Relaxed structures from a DFT study of interstitial Ru at the perfect screw dislocation in Si (Fd-3m)

They can include metastable forms and reference structures, such as a clean host or a free molecule. Learned potentials proposed many of the starting structures, and made any amorphous part.

The host after the guest has left (Si576), relaxed in r2SCAN:
576
Lattice="20.3435 -18.8596 1.9249 19.8426 18.8596 -1.9245 0 0 15.3992" pbc="T T T"
Si 28.906 9.805 -0.932
Si 13.286 8.971 -0.713
Si 26.671 9.062 -0.715
Si 13.284 6.613 -0.639
Si 15.497 9.799 -0.573
Si 15.483 12.166 -0.554
Si 24.413 13.009 -0.567
Si 17.772 5.881 -0.47
Si 24.46 5.92 -0.524
Si 19.992 6.685 -0.454
Si 19.978 9.043 -0.5
Si 22.201 9.844 -0.533
Si 22.189 12.204 -0.484
Si 17.708 12.95 -0.458
Si 17.803 3.525 -0.326
Si 17.67 15.307 -0.326
Si 19.887 16.111 -0.291
Si 36.71 -0.421 0.044
Si 15.746 0.362 -0.031
Si 38.949 0.383 0.037
Si 19.794 18.462 -0.037
Si 13.578 -0.453 0.05
Si 5.581 0.439 0.093
Si 24.682 -3.494 0.369
Si 13.51 -2.811 0.364
Si 5.484 2.784 0.367
Si 26.917 -2.692 0.492
Si 34.495 3.481 0.489
Si 7.719 3.508 0.61
Si 11.312 -6.02 0.733
Si 11.323 -3.7 0.653
Si 7.716 5.885 0.698
Si 29.159 -6.645 0.804
Si 32.365 2.448 0.853
Si 30.05 6.635 0.876
Si 9.933 9.028 0.947
Si 30.037 9.005 0.938
Si 9.932 6.66 1.036
Si 9.063 -6.692 1.06
Si 31.372 -5.855 1.118
Si 31.33 -3.46 1.171
Si 27.819 3.591 1.231
Si 27.806 5.934 1.174
Si 12.164 9.791 1.156
Si 25.554 9.85 1.247
Si 12.211 2.677 1.345
Si 14.418 5.841 1.327
Si 25.547 12.215 1.309
Si 14.345 13.03 1.316
Si 6.761 -2.667 1.387
Si 33.47 -2.51 1.38
Si 16.637 6.655 1.424
Si 23.339 6.704 1.407
Si 16.626 9.016 1.363
Si 23.327 9.063 1.374
Si 18.848 9.814 1.42
Si 4.54 -3.487 1.506
Si 25.615 2.779 1.524
Si 14.434 3.484 1.482
Si 21.117 5.905 1.477
Si 18.833 12.171 1.458
Si 21.053 12.972 1.46
Si 10.288 -0.549 1.611
Si 30.301 -0.256 1.623
Si 18.933 2.737 1.63
Si 21.147 3.547 1.608
Si 21.018 15.326 1.599
Si 33.056 0.024 1.764
Si 25.691 0.425 1.796
Si 16.797 -0.432 1.95
Si 23.471 -0.378 1.884
Si 2.157 0.415 1.915
Si 12.41 0.353 1.884
Si 19.007 0.386 1.896
Si 6.67 -0.342 2.035
Si 35.523 0.424 1.978
Si 19.133 -16.125 2.212
Si 21.352 -15.311 2.218
Si 21.307 -3.532 2.198
Si 16.844 -2.784 2.183
Si 23.528 -2.722 2.234
Si 21.345 -12.953 2.345
Si 19.103 -6.697 2.339
Si 21.325 -5.889 2.341
Si 14.629 -3.588 2.293
Si 35.673 2.75 2.34
Si 4.356 3.572 2.291
Si 16.881 -12.224 2.404
Si 23.568 -12.147 2.411
Si 16.881 -9.862 2.442
Si 23.577 -9.785 2.438
Si 19.104 -9.056 2.389
Si 14.639 -5.943 2.428
Si 14.649 -13.015 2.517
Si 25.816 -6.609 2.497
Si 28.077 -3.445 2.543
Si 10.156 -2.772 2.521
Si 12.422 -9.093 2.644
Si 25.8 -8.972 2.566
Si 12.423 -6.743 2.644
Si 28.057 -5.827 2.673
Si 8.816 2.865 2.656
Si 31.165 3.533 2.694
Si 31.158 5.885 2.77
Si 8.706 0.56 2.937
Si 28.905 9.817 2.916
Si 32.504 -6.706 3.048
Si 7.939 -5.869 3.049
Si 11.065 5.851 3.027
Si 30.258 -2.582 3.121
Si 28.928 2.877 3.149
Si 26.687 6.696 3.148
Si 13.284 8.999 3.12
Si 26.675 9.059 3.142
Si 7.945 -3.499 3.164
Si 11.066 3.483 3.175
Si 13.292 6.636 3.204
Si 34.64 -3.426 3.312
Si 28.87 0.566 3.311
Si 24.46 5.922 3.325
Si 19.973 9.039 3.344
Si 15.497 9.821 3.253
Si 22.197 9.84 3.311
Si 15.478 12.195 3.256
Si 24.407 13 3.27
Si 24.485 3.565 3.447
Si 17.765 5.873 3.371
Si 19.986 6.681 3.389
Si 22.183 12.199 3.361
Si 17.707 12.96 3.382
Si 3.386 -2.718 3.486
Si 36.887 -2.739 3.525
Si 15.576 2.696 3.464
Si 17.792 3.516 3.514
Si 17.675 15.317 3.508
Si 22.27 2.766 3.551
Si 19.892 16.115 3.555
Si 3.225 -0.378 3.823
Si 20.147 -0.399 3.833
Si 26.763 -0.367 3.787
Si 36.804 -0.39 3.794
Si 15.619 0.354 3.823
Si 22.354 0.413 3.788
Si 39.036 0.399 3.846
Si 19.82 18.463 3.828
Si 13.39 -0.459 3.931
Si 5.395 0.432 3.902
Si 32.452 0.469 4.034
Si 22.485 -16.095 4.114
Si 17.968 -3.565 4.121
Si 20.182 -2.75 4.091
Si 18.045 -15.324 4.179
Si 24.654 -3.493 4.229
Si 13.497 -2.803 4.211
Si 5.471 2.791 4.214
Si 18.017 -12.973 4.306
Si 24.69 -12.933 4.337
Si 20.236 -12.172 4.282
Si 20.231 -9.817 4.315
Si 22.454 -9.016 4.349
Si 15.767 -6.719 4.341
Si 22.451 -6.657 4.292
Si 17.987 -5.919 4.257
Si 26.88 -2.692 4.35
Si 34.52 3.523 4.321
Si 15.767 -9.075 4.382
Si 24.675 -5.853 4.38
Si 13.545 -12.22 4.486
Si 26.914 -12.149 4.501
Si 13.547 -9.871 4.531
Si 26.92 -9.792 4.506
Si 11.262 -3.525 4.467
Si 32.283 2.765 4.546
Si 7.658 3.681 4.494
Si 11.271 -5.9 4.568
Si 30.417 -0.509 4.598
Si 7.673 5.999 4.562
Si 29.149 -9.034 4.742
Si 29.161 -6.672 4.658
Si 30.021 6.677 4.75
Si 9.935 9.021 4.795
Si 30.025 9.035 4.8
Si 9.057 -6.675 4.913
Si 9.927 6.663 4.879
Si 31.403 -5.969 4.958
Si 31.409 -3.629 4.997
Si 12.169 9.765 5.019
Si 27.799 5.92 5.062
Si 25.54 9.865 5.089
Si 6.765 -2.698 5.209
Si 12.22 2.647 5.221
Si 27.805 3.558 5.153
Si 14.417 5.83 5.17
Si 16.623 9.018 5.198
Si 23.32 9.065 5.222
Si 25.533 12.222 5.157
Si 14.387 12.918 5.204
Si 4.541 -3.502 5.345
Si 33.597 -2.762 5.326
Si 14.443 3.468 5.334
Si 21.109 5.908 5.323
Si 16.635 6.654 5.265
Si 23.33 6.707 5.253
Si 18.848 9.816 5.266
Si 18.831 12.176 5.304
Si 21.055 12.976 5.309
Si 25.588 2.788 5.39
Si 8.678 0.526 5.461
Si 18.922 2.741 5.474
Si 21.136 3.551 5.452
Si 21.019 15.334 5.451
Si 6.553 -0.375 5.744
Si 16.803 -0.431 5.747
Si 33.689 -0.422 5.749
Si 18.999 0.388 5.71
Si 25.654 0.439 5.684
Si 23.445 -0.373 5.761
Si 2.185 0.414 5.809
Si 35.845 0.386 5.824
Si 12.306 0.323 5.876
Si 16.838 -2.781 6.022
Si 19.169 -16.116 6.058
Si 21.381 -15.312 6.067
Si 14.625 -3.588 6.137
Si 21.298 -3.529 6.052
Si 23.512 -2.717 6.095
Si 4.36 3.566 6.149
Si 21.359 -12.956 6.194
Si 19.11 -9.045 6.242
Si 19.103 -6.69 6.193
Si 21.323 -5.885 6.194
Si 35.684 2.723 6.161
Si 16.894 -12.197 6.256
Si 23.578 -12.157 6.262
Si 16.888 -9.842 6.294
Si 23.573 -9.801 6.288
Si 25.795 -6.661 6.343
Si 14.641 -5.942 6.27
Si 14.672 -12.987 6.375
Si 25.8 -9.022 6.411
Si 12.416 -6.721 6.449
Si 28.023 -3.52 6.387
Si 8.818 2.749 6.363
Si 12.414 -9.076 6.473
Si 28.023 -5.884 6.521
Si 10.164 -2.883 6.514
Si 31.12 3.527 6.545
Si 31.139 5.886 6.623
Si 10.267 -0.576 6.785
Si 28.895 9.828 6.776
Si 32.518 -6.744 6.926
Si 7.921 -5.866 6.905
Si 30.278 -2.941 6.913
Si 11.045 5.838 6.871
Si 7.914 -3.499 7.042
Si 30.437 -0.621 6.958
Si 11.031 3.472 6.998
Si 26.653 6.747 6.982
Si 13.29 8.952 6.97
Si 26.658 9.091 6.984
Si 28.908 2.773 7.081
Si 13.286 6.599 7.05
Si 15.508 9.765 7.118
Si 15.505 12.118 7.135
Si 24.41 13.008 7.129
Si 34.723 -3.59 7.231
Si 17.769 5.888 7.223
Si 24.444 5.933 7.177
Si 19.991 6.687 7.242
Si 19.974 9.046 7.196
Si 22.199 9.845 7.164
Si 22.184 12.205 7.215
Si 17.716 12.936 7.247
Si 3.397 -2.72 7.332
Si 15.593 2.708 7.324
Si 24.46 3.578 7.305
Si 36.928 -2.78 7.396
Si 22.247 2.772 7.401
Si 17.804 3.53 7.37
Si 17.684 15.293 7.387
Si 19.894 16.105 7.418
Si 32.471 0.341 7.643
Si 22.281 0.419 7.634
Si 3.332 -0.38 7.702
Si 13.582 -0.449 7.747
Si 20.082 -0.399 7.682
Si 26.653 -0.389 7.695
Si 36.922 -0.435 7.702
Si 15.753 0.366 7.663
Si 39.09 0.389 7.725
Si 19.792 18.45 7.714
Si 5.568 0.431 7.797
Si 20.164 -2.75 7.942
Si 22.491 -16.094 7.977
Si 18.05 -15.328 8.018
Si 17.953 -3.561 7.971
Si 28.744 0.56 8.002
Si 20.241 -12.176 8.128
Si 22.442 -6.667 8.141
Si 17.976 -5.916 8.109
Si 24.641 -3.514 8.074
Si 13.512 -2.807 8.063
Si 5.477 2.775 8.071
Si 34.535 3.485 8.141
Si 18.024 -12.975 8.15
Si 24.692 -12.938 8.198
Si 20.231 -9.822 8.164
Si 15.762 -9.072 8.234
Si 22.451 -9.023 8.197
Si 15.756 -6.716 8.194
Si 24.664 -5.872 8.224
Si 26.858 -2.714 8.202
Si 13.532 -12.209 8.334
Si 32.321 2.66 8.293
Si 7.712 3.496 8.312
Si 26.907 -12.142 8.4
Si 13.532 -9.848 8.378
Si 26.911 -9.794 8.385
Si 11.312 -6.013 8.435
Si 11.324 -3.695 8.353
Si 7.708 5.869 8.4
Si 29.151 -6.701 8.508
Si 29.147 -9.059 8.597
Si 30.02 6.688 8.602
Si 9.926 6.633 8.738
Si 9.926 8.992 8.65
Si 30.028 9.042 8.656
Si 9.059 -6.676 8.763
Si 31.392 -6.002 8.827
Si 31.406 -3.664 8.873
Si 27.769 6.013 8.887
Si 12.171 9.71 8.862
Si 12.21 2.678 9.046
Si 27.761 3.692 8.955
Si 14.416 5.843 9.03
Si 25.548 9.864 8.953
Si 25.543 12.224 9.011
Si 14.381 12.873 9.049
Si 6.757 -2.673 9.091
Si 16.638 6.651 9.128
Si 23.333 6.71 9.115
Si 16.626 9.009 9.073
Si 23.322 9.069 9.078
Si 18.849 9.809 9.124
Si 4.533 -3.488 9.207
Si 33.601 -2.831 9.156
Si 25.579 2.793 9.232
Si 14.434 3.485 9.184
Si 21.112 5.91 9.181
Si 18.833 12.165 9.169
Si 21.052 12.969 9.167
Si 10.287 -0.547 9.31
Si 18.928 2.744 9.334
Si 21.143 3.553 9.317
Si 21.012 15.323 9.315
Si 33.618 -0.482 9.46
Si 25.501 0.431 9.532
Si 23.338 -0.382 9.609
Si 2.153 0.405 9.647
Si 12.412 0.354 9.583
Si 19.001 0.392 9.606
Si 35.781 0.356 9.634
Si 16.794 -0.427 9.655
Si 6.66 -0.347 9.742
Si 19.167 -16.12 9.906
Si 21.374 -15.307 9.919
Si 21.286 -3.54 9.9
Si 16.844 -2.78 9.886
Si 23.495 -2.726 9.937
Si 21.353 -12.953 10.046
Si 19.098 -6.698 10.041
Si 21.316 -5.894 10.043
Si 14.629 -3.583 9.995
Si 35.676 2.7 10
Si 4.347 3.56 9.999
Si 16.892 -12.213 10.099
Si 23.57 -12.156 10.112
Si 16.885 -9.855 10.141
Si 23.568 -9.799 10.138
Si 19.107 -9.054 10.09
Si 14.641 -5.938 10.131
Si 14.669 -13.013 10.203
Si 25.788 -6.648 10.192
Si 28.029 -3.531 10.22
Si 10.156 -2.77 10.222
Si 25.786 -9 10.266
Si 12.425 -6.733 10.348
Si 31.173 3.485 10.327
Si 12.421 -9.08 10.351
Si 28.022 -5.895 10.365
Si 28.751 0.577 10.445
Si 8.812 2.862 10.359
Si 31.166 5.847 10.444
Si 8.702 0.557 10.638
Si 28.912 9.811 10.646
Si 30.272 -2.902 10.744
Si 11.062 5.843 10.735
Si 32.523 -6.815 10.761
Si 7.94 -5.871 10.76
Si 28.926 2.872 10.788
Si 13.285 8.982 10.847
Si 7.947 -3.5 10.87
Si 11.063 3.477 10.88
Si 13.291 6.623 10.919
Si 26.674 6.734 10.866
Si 26.669 9.085 10.854
Si 24.458 5.93 11.037
Si 15.503 9.789 10.985
Si 22.196 9.839 11.017
Si 15.487 12.151 11.012
Si 24.408 12.998 10.978
Si 34.707 -3.643 11.069
Si 17.763 5.875 11.08
Si 19.985 6.68 11.096
Si 19.973 9.037 11.051
Si 22.185 12.197 11.067
Si 17.708 12.946 11.102
Si 3.382 -2.722 11.195
Si 15.575 2.7 11.169
Si 17.791 3.517 11.222
Si 24.485 3.572 11.166
Si 17.663 15.303 11.247
Si 36.891 -2.79 11.256
Si 22.27 2.77 11.264
Si 19.878 16.109 11.275
Si 30.45 -0.652 11.39
Si 26.765 -0.344 11.402
Si 32.536 0.34 11.366
Si 3.219 -0.383 11.55
Si 15.619 0.358 11.53
Si 22.323 0.42 11.535
Si 13.39 -0.457 11.634
Si 20.127 -0.397 11.56
Si 36.732 -0.449 11.609
Si 5.391 0.429 11.618
Si 38.977 0.366 11.614
Si 19.778 18.456 11.577
Si 22.476 -16.104 11.827
Si 17.965 -3.566 11.826
Si 20.178 -2.751 11.799
Si 18.041 -15.343 11.866
Si 24.65 -3.493 11.914
Si 13.498 -2.801 11.914
Si 5.467 2.788 11.922
Si 18.016 -12.987 12
Si 24.681 -12.946 12.042
Si 20.234 -12.18 11.981
Si 20.229 -9.823 12.016
Si 22.451 -9.02 12.05
Si 15.766 -6.723 12.043
Si 22.447 -6.661 11.992
Si 17.985 -5.921 11.961
Si 26.87 -2.674 12.008
Si 34.531 3.473 11.984
Si 15.767 -9.08 12.082
Si 24.67 -5.855 12.076
Si 32.337 2.618 12.122
Si 13.548 -12.237 12.172
Si 26.904 -12.17 12.204
Si 13.549 -9.884 12.227
Si 26.903 -9.819 12.208
Si 11.263 -3.523 12.168
Si 7.655 3.679 12.199
Si 11.272 -5.897 12.272
Si 7.671 5.998 12.267
Si 29.131 -9.078 12.443
Si 29.13 -6.73 12.352
Si 30.071 6.588 12.471
Si 9.931 9.022 12.504
Si 30.049 8.975 12.512
Si 9.062 -6.678 12.629
Si 9.925 6.663 12.586
Si 31.384 -6.107 12.651
Si 31.374 -3.811 12.672
Si 27.821 5.911 12.739
Si 12.161 9.771 12.742
Si 27.851 3.556 12.809
Si 25.541 9.866 12.805
Si 6.768 -2.699 12.912
Si 12.219 2.647 12.925
Si 14.416 5.829 12.884
Si 16.626 9.011 12.925
Si 23.321 9.064 12.928
Si 25.535 12.222 12.866
Si 14.356 12.958 12.922
Si 4.544 -3.504 13.05
Si 33.536 -2.908 12.955
Si 14.441 3.467 13.041
Si 21.111 5.907 13.03
Si 16.636 6.648 12.981
Si 23.331 6.706 12.963
Si 18.85 9.811 12.974
Si 18.836 12.17 13.015
Si 21.058 12.974 13.014
Si 25.633 2.781 13.088
Si 8.685 0.527 13.161
Si 18.925 2.739 13.181
Si 21.139 3.551 13.163
Si 21.024 15.331 13.155
Si 33.224 -0.617 13.334
Si 6.564 -0.376 13.447
Si 18.994 0.387 13.433
Si 25.754 0.436 13.375
Si 16.799 -0.433 13.458
Si 23.512 -0.367 13.465
Si 2.157 0.41 13.533
Si 12.305 0.323 13.579
Si 35.481 0.299 13.598
Si 16.837 -2.784 13.726
Si 30.71 -0.684 13.744
Si 19.129 -16.139 13.771
Si 21.351 -15.328 13.775
Si 14.625 -3.593 13.84
Si 21.312 -3.526 13.753
Si 23.533 -2.713 13.794
Si 21.346 -12.969 13.898
Si 16.887 -12.217 13.948
Si 19.107 -9.051 13.942
Si 19.106 -6.693 13.895
Si 21.328 -5.884 13.896
Si 35.585 2.663 13.887
Si 4.352 3.57 13.851
Si 23.568 -12.163 13.965
Si 16.886 -9.857 13.992
Si 23.569 -9.804 13.989
Si 25.8 -6.655 14.036
Si 14.64 -5.948 13.971
Si 28.021 -3.499 14.033
Si 14.669 -13.025 14.055
Si 25.797 -9.02 14.11
Si 12.416 -6.731 14.148
Si 8.823 2.752 14.064
Si 12.419 -9.089 14.17
Si 28.026 -5.867 14.202
Si 10.166 -2.882 14.214
Si 31.29 3.282 14.291
Si 31.217 5.725 14.337
Si 30.269 -2.863 14.477
Si 10.269 -0.576 14.487
Si 7.923 -5.866 14.611
Si 11.047 5.845 14.576
Si 32.5 -6.733 14.657
Si 7.917 -3.5 14.745
Si 29.004 2.778 14.694
Si 11.033 3.477 14.701
Si 26.68 6.709 14.682
Si 34.635 -3.526 14.954
Si 3.402 -2.719 15.034
Si 15.593 2.703 15.026
Si 24.487 3.564 15
Si 36.862 -2.766 15.11
Si 29.178 0.477 15.083
Si 22.27 2.765 15.1
Si 26.926 -0.373 15.345
Si 22.337 0.412 15.338
Si 3.35 -0.377 15.396
Si 20.119 -0.4 15.387
Si 20.176 -2.751 15.642
Si 22.478 -16.095 15.682
Si 17.98 -15.376 15.728
Si 17.96 -3.562 15.671
Si 20.216 -12.195 15.828
Si 22.456 -6.661 15.841
Si 17.978 -5.919 15.808
Si 17.991 -13.01 15.851
Si 24.692 -12.932 15.899
Si 20.224 -9.833 15.864
Si 15.762 -9.083 15.932
Si 22.449 -9.022 15.897
Si 15.757 -6.724 15.893
Si 24.684 -5.856 15.922
Si 13.547 -12.235 16.023
Si 26.909 -12.127 16.101
Si 13.534 -9.868 16.073
Si 26.918 -9.773 16.085
Si 29.154 -9.017 16.296
